Computed values

formula	case	functional	remark	O K-edge NEXAFS onset shift referenced to the same atom without the defect [eV]	shift of the intensity-weighted mean energy of the O K-edge absorption vs. the same atom with the defect absent [eV]
low-density a-InGaZnO₄ model with ρ = 5.53 g·cm⁻³	O atom (of a hydroxyl; neighbours Ga at 1.88 Å (which has 4 O), In at 2.18 Å (5 O); H at 0.988 Å; 0.99 Å from the defect) at interstitial H (charge +1; as a hydroxyl; nearest metals Ga at 2.3 Å, In at 2.8 Å, In at 2.9 Å, In at 3.2 Å and In at 3.3 Å)	LAK with a full core hole on r2SCAN geometries	such values missed their lab check; a learned potential made the glass	1.91	0.97